Q: What does HSE06 give for C3 O1 Zr4 (space group Cmmm)?
A: The bulk modulus B0 is 234 GPa.

Task: estimate the MACE-MPA-0 (machine-learned potential) result for In2 La1 Y3 (space group Pmc2₁).
Answer: bulk modulus B0 44 GPa

Task: estimate the SevenNet-l3i5 (machine-learned potential) result for C3 Hf1 Ta1 V1 (space group I4mm).
Answer: bulk modulus B0 289 GPa

Task: estimate the PBEsol result for ordered Mg₀.₄Cd₀.₆S₀.₆Te₀.₄ (space group R3m).
Answer: bulk modulus B0 48 GPa

Q: What does PET-OMat-S+D3(BJ) (machine-learned potential) give for S6 Sn2 Te1 (space group P3̄1m)?
A: The bulk modulus B0 is 31 GPa.

Q: What does PET-OMat-S (machine-learned potential) give for Co1 Pt5 (space group P6̄2m)?
A: The bulk modulus B0 is 228 GPa.

Task: estimate the MACE-MPA-0 (machine-learned potential) result for Ni1 Si2 Y1 Zn1 (space group I4̄m2).
Answer: bulk modulus B0 116 GPa

Task: estimate the HSE06 result for HgZn2SSe2 (space group P1).
Answer: bulk modulus B0 61 GPa

Q: What does r2SCAN give for ordered Ba₁.₅Ca₀.₅Pt₃Cu (space group R3m)?
A: The bulk modulus B0 is 104 GPa.

Q: What does PBEsol give for Mg4Sn3 (space group Immm)?
A: The bulk modulus B0 is 48 GPa.

Task: estimate the PBEsol result for Au1 Cu1 Si2 Y2 (space group P6̄m2).
Answer: bulk modulus B0 105 GPa

Q: What does PET-OMat-S (machine-learned potential) give for Co4 Cu3 Ni1 P4 (space group I4̄2m)?
A: The bulk modulus B0 is 181 GPa.

Q: What does MACE-MPA-0 (machine-learned potential) give for Cr3 Ge2 Mn5 Si2 W4 (space group Fmm2)?
A: The bulk modulus B0 is 175 GPa.

Q: What does r2SCAN give for ordered Hf₀.₅Zr₀.₅W₂ (space group F4̄3m)?
A: The bulk modulus B0 is 228 GPa.

Task: estimate the MACE-MPA-0 (machine-learned potential) result for ordered Ba₁.₅Sr₀.₅CuO₃ (space group C2).
Answer: bulk modulus B0 86 GPa

Q: What does PET-OMat-S (machine-learned potential) give for Rh2 Ru1 Sn3 U3 (space group P6̄)?
A: The bulk modulus B0 is 124 GPa.

Q: What does r2SCAN give for ordered CdAl₁.₅In₀.₅O₄ (space group R3̄m)?
A: The bulk modulus B0 is 176 GPa.

Q: What does PBEsol give for Sn5Te6 (space group C2/m)?
A: The bulk modulus B0 is 35 GPa.

Task: estimate the PBEsol result for La4 P1 Se3 (space group I4/mmm).
Answer: bulk modulus B0 78 GPa

Q: What does HISS give for Ba2 Ga1 O1 Sr1 (space group P4/mmm)?
A: The bulk modulus B0 is 37 GPa.

Q: What does PBEsol give for ScRh4 (space group I4/m)?
A: The bulk modulus B0 is 217 GPa.

Task: estimate the PET-MAD-S 1.6 (machine-learned potential) result for Ge4 Si2 Ta2 Ti1 (space group C2).
Answer: bulk modulus B0 140 GPa

Task: estimate the PBEsol result for ordered Hf₀.₅Zr₀.₅IrSb (space group P4̄2m).
Answer: bulk modulus B0 153 GPa

Q: What does MACE-MPA-0 (machine-learned potential) give for O4 Ru1 Ti1 (space group P2₁/c)?
A: The bulk modulus B0 is 219 GPa.